r2SCAN+rVV10 with HSE06 band edges gives a lithium-on-zinc substitution in ZnCaBaP2 [Cmc21] (optimal growth conditions for forming the defect) a formation energy with Fermi level in mid gap of 0.14 eV.
r2SCAN with HSE06 band edges gives the sulfur self-interstitial in sulvanite-type NbCu3S4 (optimal growth conditions for forming the defect) a formation energy with Fermi level in mid gap of 1.24 eV.
r2SCAN+rVV10 with HSE06 band edges gives a chlorine-on-sulfur substitution in anorpiment (As2S3) (Wyckoff position 2i (0.31, 0.78, 0.62), at the chemical potential limit that most favours the defect) a formation energy with Fermi level in mid gap of 1.14 eV.
r2SCAN with HSE06 band edges gives a bismuth-site vacancy in VBi25O40 [C2] (4c site at fractional coordinates (0.25, 0.05, 0.43), growth optimized for forming this defect) a formation energy with Fermi level in mid gap of 1.27 eV.